Simulation summary

formula  case  method  remark  result
ZnI adsorbed on the Cu(111) surface  -  RPBE//rev-vdW-DF2  the same calculation in rev-vdW-DF2 missed its lab check; some starts fell apart, so it may be short-lived  formation energy (reference species: Zn(s), HI(g), H<sub>2</sub>(g)) -1.42 eV
CH<sub>2</sub>NH<sub>2</sub>* on Si-terminated HfSi(210) (cell axes b < c < a)  -  rev-vdW-DF2  this method missed its lab check  formation energy taking CH<sub>4</sub>(g), NH<sub>3</sub>(g) and H<sub>2</sub>(g) as reference states 0.49 eV
NH2 adsorbed on Ru(0001) precovered with 9.8 NH per nm²  1.02 nm² cell  optB88-vdW//rev-vdW-DF2  the same calculation in rev-vdW-DF2 missed its lab check on clean surfaces; the layer rearranges into a higher form than its reference, and a lower one may exist  energy of formation from NH<sub>3</sub>(g) and H<sub>2</sub>(g) 0.05 eV; shift in adsorption energy vs. the clean surface (positive if weaker) 0.78 eV
NH adspecies on the Al termination of CuAl<sub>2</sub>(001) (theta phase)  -  RPBE//rev-vdW-DF2  the same calculation in rev-vdW-DF2 missed its lab check  energy of formation from NH<sub>3</sub>(g) and H<sub>2</sub>(g) -0.96 eV
PtF on the silicon-terminated PtSi(011) surface, Miller index referred to axes b < a < c  -  RPBE//rev-vdW-DF2  the same calculation in rev-vdW-DF2 missed its lab check; some starts fell apart, so it may be short-lived  formation energy (reference species: Pt(s), HF(g), H<sub>2</sub>(g)) 0.08 eV
interstitial O in amorphous Ga-Zn oxide (Ga:Zn = 1:5)  at a site where it rests at charge 0 as a peroxide ion, with O bonded to Ga at 1.94 Å, Zn at 2.05 Å, Zn at 2.23 Å, and O bonded to Zn at 1.97 Å, Zn at 2.14 Å, Fermi level at the conduction band minimum, against ½O2  HISS  a learned potential made the glass; not checked against measurements, and a related check on crystals missed; one site in one model  E<sub>form</sub>, charge state 0 0.81 eV; E<sub>form</sub>, charge state -2 -2.06 eV
Ir(C<sub>2</sub>H<sub>4</sub>) adsorbed on the Ir(111) surface  -  optB88-vdW//rev-vdW-DF2  the same calculation in rev-vdW-DF2 missed its lab check  formation energy (reference species: Ir(s), CH<sub>4</sub>(g), H<sub>2</sub>(g)) 2.04 eV
O<sub>2</sub> interstitial in amorphous In-Zn oxide with a cation ratio of In:Zn = 1:2  at a site beside a void where it rests at charge -1 as a superoxide ion, with O bonded to Zn at 2.08 Å, Zn at 2.15 Å, Zn at 2.49 Å, and O bonded to In at 2.22 Å, In at 2.47 Å, Fermi level at the conduction band minimum, against O2 gas  HISS  a learned potential made the glass; not checked against measurements, and a related check on crystals missed; without dispersion; one site in one model; includes a lasting rearrangement of the glass  E<sub>form</sub>, charge state -1 0.24 eV
c-CH<sub>2</sub>CH<sub>2</sub>CHCHCH/Pt(111)  -  r2SCAN+rVV10//rev-vdW-DF2  the same calculation in rev-vdW-DF2 missed its lab check  energy of formation from CH<sub>4</sub>(g) and H<sub>2</sub>(g) 3.71 eV
interstitial H near the interfaces of Hf<sub>0.5</sub>Zr<sub>0.5</sub>O<sub>2</sub> over SiO<sub>2</sub> on Si(001)  1.4 Å into the amorphous Hf0.5Zr0.5O2 from interface 3, the second interface of SiO2 with Hf0.5Zr0.5O2, bonded to 1 O at charge +1, bonded to 2 Hf + 1 Zr at charge -1, Fermi level at the VBM of Si, against H2 molecules  r2SCAN  one site in one model; not checked against measurements  E<sub>form</sub>(q = +1) 0.01 eV
oxygen interstitial near the heterointerface of an amorphous HfO<sub>2</sub> film on amorphous In<sub>3</sub>GaZn<sub>2</sub>O<sub>8</sub>  5.9 Å into the amorphous HfO2 from interface 1, bonded to 2 Hf + 1 O at charge +2, bonded to 3 Hf at charge -2, Fermi level at the VBM of amorphous In3GaZn2O8, against O2 molecules  HSE06  one site in one model; not checked against measurements  E<sub>form</sub>(q = +1) 2.15 eV; E<sub>form</sub>(q = 0) 0.68 eV; E<sub>form</sub>(q = -1) 2.44 eV
self-trapped hole center in the peroxide configuration (q = +2) in amorphous In-Ga-Zn oxide (3:1:1 cation ratio)  on atoms at most a few Å from an O site at the VB maximum, starting bond distances to Zn/In/In = 1.96/1.99/2.23 Å, E<sub>C</sub> − E<sub>F</sub> = 0, ref. perfect film  HSE06 (relaxed in HSE06)  a learned potential made the glass; not checked against measurements, and a related check on crystals missed; one site in one model  E<sub>form</sub>, charge state +2 2.73 eV
c-CH(O)CHCHCHCH/Rh(111)  -  rev-vdW-DF2  this method missed its lab check  formation energy taking H<sub>2</sub>O(g), CH<sub>4</sub>(g) and H<sub>2</sub>(g) as reference states 4.80 eV
CNH2 adsorbed on Al/Rh-terminated RhAl(110)  -  RPBE//rev-vdW-DF2  the same calculation in rev-vdW-DF2 missed its lab check  formation energy taking CH<sub>4</sub>(g), NH<sub>3</sub>(g) and H<sub>2</sub>(g) as reference states 2.06 eV
CH<sub>3</sub>C(CH<sub>2</sub>)(CH<sub>3</sub>)N adspecies on the Si termination of Mo<sub>5</sub>Si<sub>3</sub>(110)  -  r2SCAN+rVV10//rev-vdW-DF2  the same calculation in rev-vdW-DF2 missed its lab check  formation energy taking CH<sub>4</sub>(g), NH<sub>3</sub>(g) and H<sub>2</sub>(g) as reference states 2.43 eV
Al(C<sub>2</sub>H<sub>5</sub>)Cl adsorbed on an aluminum-terminated γ-TiAl(110) slab  -  r2SCAN+rVV10//rev-vdW-DF2  the same calculation in rev-vdW-DF2 missed its lab check; the slab's lower magnetic state isn't used  E<sub>f</sub> (vs. Al(s), CH<sub>4</sub>(g), HCl(g), H<sub>2</sub>(g)) -1.03 eV
fluorine substituting for oxygen in amorphous In<sub>2</sub>O<sub>3</sub>  site: O, original bonds: In 2.06/2.13/2.21/2.44 Å, Fermi level: CBM, reference states: ½F<sub>2</sub> and ½O<sub>2</sub>  HISS  a learned potential made the glass; not checked against measurements; one site in one model; the ion has left its site, so it's more like an interstitial near a neutral vacancy; includes a lasting rearrangement of the glass  E<sub>form</sub>, charge state -1 1.17 eV
hydrogen interstitial near the heterointerface of an amorphous SiO<sub>2</sub> film on amorphous InGaZnO<sub>4</sub>  6.0 Å from interface 2 in a-SiO<sub>2</sub>, bonded to 1 O for q = +1 and to 1 Si for q = -1, E<sub>F</sub> at the VBM of a-InGaZnO<sub>4</sub>, relative to H<sub>2</sub> molecules  r2SCAN  one site in one model; its depth differs with its charge; not checked against measurements  E<sub>form</sub>(q = +1) -2.96 eV; E<sub>form</sub>(q = -1) 4.55 eV
substitutional N on the O site in amorphous In-Ga-O (In:Ga = 1:2)  on a threefold O site with Ga neighbors at 1.86, 1.87 and 2.06 Å in the pristine host, Fermi energy at the conduction band edge, with respect to ½N<sub>2</sub> and ½O<sub>2</sub>  HSE06 (relaxed in HSE06)  a learned potential made the glass; not checked against measurements, and a related check on crystals missed; one site in one model  E<sub>form</sub>, charge state +1 5.89 eV; E<sub>form</sub>, charge state 0 4.67 eV; E<sub>form</sub>, charge state -1 3.64 eV
N on O's site in amorphous InGaZnO4 of low density (4.75 g/cm³)  at an O site originally bonded to Ga at 1.86 Å, Zn at 1.96 Å, Zn at 2.00 Å, Zn at 2.07 Å, Fermi level at the conduction band minimum, against ½N2 and ½O2  r2SCAN  a learned potential made the glass; not checked against measurements, and a related check on crystals missed; one site in one model; the holes would rather be in the valence band  E<sub>form</sub>, charge state +1 6.29 eV
an O vacancy near the interface of amorphous Al2O3 on amorphous InGa3Zn2O8  2.6 Å into the amorphous InGa3Zn2O8 from interface 1, at a site bonded to 1 Ga + 2 Zn, Fermi level at the VBM of amorphous InGa3Zn2O8, against O2 molecules  HISS  one site in one model; includes a wider rearrangement of the stack; not converged with the cell's size; a lower structure may be missing; not checked against measurements  E<sub>form</sub>(q = +2) -2.62 eV
Al(CH<sub>3</sub>)Cl adsorbed on the Mo(111) surface  -  r2SCAN+rVV10//rev-vdW-DF2  the same calculation in rev-vdW-DF2 missed its lab check; some starts fell apart, so it may be short-lived  E<sub>f</sub> (vs. Al(s), CH<sub>4</sub>(g), HCl(g), H<sub>2</sub>(g)) -3.40 eV
an O vacancy near the interface of SiO2 on 4H-SiC(1-100)  4.6 Å into the amorphous SiO2 from interface 2, at a site bonded to 2 Si, Fermi level at the VBM of 4H-SiC, against O2 molecules  HISS  one site in one model; not converged with the cell's size; not checked against measurements  E<sub>form</sub>(q = +2) 2.47 eV
CH<sub>3</sub>C adsorbate on the Al/Co-terminated CoAl(110) facet  -  RPBE//rev-vdW-DF2  the same calculation in rev-vdW-DF2 missed its lab check  energy of formation from CH<sub>4</sub>(g) and H<sub>2</sub>(g) 1.81 eV